DFT results

Compound & Symmetry & Theory & Calculated direct–fundamental quasiparticle gap difference (G₀W₀, electron–hole interaction neglected) [eV] \\
\hline
orthorhombic O4SnW & Pnna & G₀W₀@r²SCAN & 0.03 \\
tetragonal Ba2O6PdTe & I4/m & G₀W₀@r²SCAN & 0.14 \\
triclinic Be5O24Si6Zn7 & P1 & G₀W₀@r²SCAN & 0.04 \\
orthorhombic B4O7Sr & Pmn2_1 & G₀W₀@r²SCAN & 0.40 \\
monoclinic B3N8P3 & Cc & G₀W₀@r²SCAN & 0.10 \\
monoclinic Na2O3Te & P2_1/c & G₀W₀@r²SCAN & 0.06 \\